{"formula": "orthorhombic LuAlSi", "sg": "Cmcm", "xc": "DFT (PBEsol)", "remark": "not checked against measurements", "squared Drude plasma frequency (ħω_p)² along a [eV²]": 27.3, "bb component of the squared intraband plasma frequency, (ħω_p,bb)² [eV²]": 11.4, "squared Drude plasma frequency (ħω_p)² along c [eV²]": 19.3}